DFT results

DFT-LDA gives the (110) surface of TiCrMnAl (F-43m) (8.4 Å film) (remark: doubtful: it includes the strain energy of another functional's geometry) a γ$_{surf}$ of 2.57 J m⁻².
r2SCAN meta-GGA gives the CaMg$_{3}$ (10-10) surface (P6$_{3}$/mmc, #194) (11.7 Å thick film) a γ$_{surf}$ of 0.63 J m⁻².
HSE06 hybrid DFT gives the BaScAuTe$_{3}$ (1 1 0) surface (Cmcm, #63) (12.5 Å thick film) (remark: doubtful: it includes the strain energy of another functional's geometry) a γ$_{surf}$ of 0.33 J m⁻².
HSE06 hybrid DFT predicts that the Cr$_{4}$SnS$_{8}$ (1 1 0) surface (F-43m, #216) (10.6 Å thick film) (remark: doubtful: it includes the strain energy of another functional's geometry) has a γ$_{surf}$ of 0.99 J m⁻².
DFT (PBEsol) gives the (110) surface of AgCd (Pm-3m) (7.0 Å film) a γ$_{surf}$ of 0.86 J m⁻².
r2SCAN meta-GGA predicts that the Y$_{2}$SnC (11-20) surface (P6$_{3}$/mmc, #194) (3.6 Å thick film) has a γ$_{surf}$ of 1.00 J m⁻².
HSE06 hybrid DFT gives the IrNi$_{5}$ (0 1 0) surface (Cm, #8) (6.4 Å thick film) (remark: doubtful: it includes the strain energy of another functional's geometry) a γ$_{surf}$ of 1.85 J m⁻².
DFT (PBEsol) predicts that the GdTiO$_{3}$ (0 0 1) surface (Pnma, #62) (8.0 Å thick film) has a γ$_{surf}$ of 1.38 J m⁻².
BEEF-vdW gives the orthorhombic antiperovskite Sr$_{3}$SiO (1 0 0) surface (14.1 Å thick film) (remark: doubtful: it includes the strain energy of another functional's geometry) a γ$_{surf}$ of 0.59 J m⁻².
DFT (PBEsol) predicts that the Co$_{4}$AgSe$_{8}$ (0 0 1) surface (F-43m, #216) (10.0 Å thick film) has a γ$_{surf}$ of 0.41 J m⁻².
DFT-LDA predicts that the (11-20) surface of Nb4AlC2P (P-6m2) (4.8 Å film) (remark: doubtful: it includes the strain energy of another functional's geometry) has a γ$_{surf}$ of 2.89 J m⁻².
DFT (PBEsol) gives the (010) surface of CrSi2 (Fddd) (9.5 Å film) a γ$_{surf}$ of 2.30 J m⁻².
HSE06 hybrid DFT gives the YNiZn$_{3}$ (0 1 0) surface (P2$_{1}$/m, #11) (8.0 Å thick film) (remark: doubtful: it includes the strain energy of another functional's geometry) a γ$_{surf}$ of 1.23 J m⁻².
PET-OMat-S (machine-learned potential) predicts that the HfIn$_{2}$ (0 1 0) surface (Cmmm, #65) (20.2 Å thick film) has a γ$_{surf}$ of 1.05 J m⁻².
DFT (PBEsol) gives the (0 0 1) face of Ag$_{2}$SO$_{3}$ (silver sulfite) (P2$_{1}$/c, #14) (4.7 Å thick film) a γ$_{surf}$ of 0.27 J m⁻².
SevenNet-l3i5 (machine-learned potential) gives the (110) surface of β-PtO2 (Pnnm) (6.4 Å film) a γ$_{surf}$ of 0.98 J m⁻².